Simulation summary

| formula | functional | remark | result |
|---|---|---|---|
| HfO2(110) (Pca21) contacted by cubic NdMg2(110) | r2SCAN+rVV10 with HSE06 band edges | this method failed a lab check: a barrier's change between two metals on one substrate; 4f levels left out | electron Schottky barrier 1.40 eV; hole Schottky barrier 4.64 eV |
| Fd-3m LaNi2(110) on Pm-3m NiAl(110) | r2SCAN+rVV10 | - | work of separation 3.08 J/m^2; minimum atom–atom distance between film and substrate 2.35 Å; CPD -2.22 eV |
| a-Al2O3 covered by crystalline Cu, with 4.5 O/nm² at the interface | r2SCAN with HSE06 band edges | a learned potential made the glass; doubtful | hole Schottky barrier 2.436 eV |
| a-HfO2 covered by crystalline VW, with 4.5 O/nm² at the interface | r2SCAN with HSE06 band edges | a learned potential made the glass; doubtful | hole Schottky barrier 4.004 eV |